Computed values

BaMg2Si2O7 (No. 15) | HSE | theoretical band gap 6.5 eV